{"compound": "Sc2B2S", "space_group": "P-6m2", "method": "r2SCAN", "magnetic moment [μB/atom]": 0.00}
{"compound": "HfCu", "space_group": "P4/nmm", "method": "r2SCAN", "magnetic moment [μB/atom]": 0.00}
{"compound": "Ta6Si5", "space_group": "Ibam", "method": "r2SCAN", "magnetic moment [μB/atom]": 0.00}
{"compound": "Mo6B5", "space_group": "Amm2", "method": "PBEsol", "magnetic moment [μB/atom]": 0.00}
{"compound": "V3O7", "space_group": "I4/mmm", "method": "r2SCAN", "remark": "the magnetic order is undecided", "magnetic moment [μB/atom]": 0.10}
{"compound": "Ir2MoO6", "space_group": "P42/mnm", "method": "r2SCAN+U", "magnetic moment [μB/atom]": 0.00}
{"compound": "CuAl4", "space_group": "P4/nmm", "method": "r2SCAN", "magnetic moment [μB/atom]": 0.00}
{"compound": "VWO4", "space_group": "P-1", "method": "HSEsol", "magnetic moment [μB/atom]": 0.00}
{"compound": "zirconium trihydride (ZrH3)", "space_group": "Pm-3n", "method": "r2SCAN", "magnetic moment [μB/atom]": 0.00}
{"compound": "TiFe4CoAl2", "space_group": "R3m", "method": "r2SCAN", "magnetic moment [μB/atom]": 1.15}
{"compound": "Mg5Si2N6", "space_group": "C222", "method": "HSE06", "magnetic moment [μB/atom]": 0.00}
{"compound": "Rb2Au5In8", "space_group": "P-3m1", "method": "r2SCAN", "magnetic moment [μB/atom]": 0.00}
{"compound": "CaTi2Ge2O9", "space_group": "R-3c", "method": "PBEsol", "magnetic moment [μB/atom]": 0.00}
{"compound": "barium tellurite (BaTeO3)", "space_group": "P41", "method": "r2SCAN", "magnetic moment [μB/atom]": 0.00}
{"compound": "NaTiOF3", "space_group": "P21/c", "method": "HSEsol", "magnetic moment [μB/atom]": 0.00}
{"compound": "Mg2BeSi3P6", "space_group": "I-42d", "method": "r2SCAN", "magnetic moment [μB/atom]": 0.00}
{"compound": "argentous fluoride (AgF)", "space_group": "Pm-3m", "method": "r2SCAN+rVV10", "magnetic moment [μB/atom]": 0.00}
{"compound": "GeB4O7", "space_group": "Pmn21", "method": "HSE06", "magnetic moment [μB/atom]": 0.00}
{"compound": "Zr3AlC3", "space_group": "P63/mmc", "method": "PBEsol", "magnetic moment [μB/atom]": 0.00}
{"compound": "Sc2Nb2C3", "space_group": "P4/mmm", "method": "r2SCAN", "magnetic moment [μB/atom]": 0.00}
{"compound": "WCo2", "space_group": "I4/mmm", "method": "r2SCAN", "magnetic moment [μB/atom]": 0.00}
{"compound": "BaSr2Be4Si4B4O21", "space_group": "Pmn21", "method": "r2SCAN", "magnetic moment [μB/atom]": 0.00}
{"compound": "InAl2F9", "space_group": "P321", "method": "r2SCAN", "magnetic moment [μB/atom]": 0.00}
{"compound": "Mg2Ti3WN6", "space_group": "R3m", "method": "r2SCAN", "magnetic moment [μB/atom]": 0.00}
{"compound": "La2NiP2", "space_group": "P63/mmc", "method": "r2SCAN", "magnetic moment [μB/atom]": 0.00}
{"compound": "ReRuB2", "space_group": "P-6m2", "method": "r2SCAN", "magnetic moment [μB/atom]": 0.00}
{"compound": "Ti3Sb4O12", "space_group": "I-43d", "method": "r2SCAN", "magnetic moment [μB/atom]": 0.00}
{"compound": "Mg2Ga2(CN2)5", "space_group": "C2/m", "method": "r2SCANh", "magnetic moment [μB/atom]": 0.00}
{"compound": "LiReC", "space_group": "F-43m", "method": "r2SCAN", "magnetic moment [μB/atom]": 0.00}
{"compound": "lanthanum tritelluride (LaTe3)", "space_group": "Cmcm", "method": "r2SCAN", "magnetic moment [μB/atom]": 0.00}
{"compound": "Ag3Cu8AuO6", "space_group": "P-1", "method": "r2SCAN+U", "magnetic moment [μB/atom]": 0.00}
{"compound": "Na2PrAsSeS3", "space_group": "P21", "method": "r2SCAN+rVV10", "remark": "4f moments left out", "magnetic moment [μB/atom]": 0.00}